{"compound": "cubic In2O3", "system": "Sc substitutional on In (Sc_In), In site (6 × O, 2.13–2.23 Å), q = 0", "method": "r2SCAN", "remark": "such values missed their lab check, which had only other elements", "initial-state In 3d BE shift vs. the perfect crystal (avg. of 2 atoms, 3.3 Å from defect center) [eV]": 0.01, "initial-state In 3d BE shift vs. the perfect crystal (avg. of 4 atoms, 3.4 Å from defect center) [eV]": -0.01, "initial-state In 3d core-level shift ΔEB with respect to the perfect crystal for the atom at 3.8 Å from the defect centre [eV]": 0.00}
{"compound": "zinc-blende InP", "space_group": "F-43m", "system": "interstitial P, charge -1", "method": "r2SCAN", "remark": "such values missed their lab check, which had only other elements; one k-point can split like atoms by about 0.3 eV", "initial-state In 3d BE shift vs. the perfect crystal (avg. of 2 atoms, 4.7 Å from defect center) [eV]": -0.15, "initial-state In 3d BE shift vs. the perfect crystal (avg. of 2 atoms, 4.8 Å from defect center) [eV]": -0.20}
{"compound": "InGaZnO4", "space_group": "P2/m", "system": "Li on Zn's site next to a vacancy of O, Ga and Zn ordered in rows, charge -1, on the O site with 1 Zn at 1.98 Å and 3 In at 2.15 to 2.17 Å", "method": "r2SCAN", "remark": "such values missed their lab check, which had only other elements", "initial-state In 3d core-level shift ΔEB with respect to the perfect crystal for the atom at 2.7 Å from the defect centre [eV]": 0.01, "initial-state In 3d BE shift vs. the perfect crystal (avg. of 2 atoms, 2.8 Å from defect center) [eV]": 0.04, "initial-state Zn 2p BE shift vs. the perfect crystal (avg. of 2 atoms, 3.4 Å from defect center) [eV]": -0.32, "initial-state Ga 2p BE shift vs. the perfect crystal (avg. of 2 atoms, 3.4 Å from defect center) [eV]": -0.35, "initial-state Ga 2p BE shift vs. the perfect crystal (avg. of 2 atoms, 3.8 Å from defect center) [eV]": -0.35, "initial-state Zn 2p core-level shift ΔEB with respect to the perfect crystal for the atom at 3.9 Å from the defect centre [eV]": -0.29}
{"compound": "CuAu-I ordered In0.5Ga0.5As", "space_group": "P-4m2, tetragonal", "system": "In antisite on the As site (In_As), (001) layers occupied alternately by In and Ga (in practice a mostly random solid solution), charge q = 0", "method": "r2SCAN", "remark": "such values missed their lab check, which had only other elements; one k-point can split like atoms by about 0.3 eV", "initial-state In 3d core-level shift ΔEB with respect to the perfect crystal for the atom at 0.0 Å from the defect centre [eV]": -0.52, "initial-state Ga 2p BE shift vs. the perfect crystal (avg. of 2 atoms, 2.5 Å from defect center) [eV]": -0.61, "initial-state In 3d BE shift vs. the perfect crystal (avg. of 2 atoms, 2.9 Å from defect center) [eV]": 0.18, "initial-state In 3d BE shift vs. the perfect crystal (avg. of 2 atoms, 4.5 Å from defect center) [eV]": -0.01}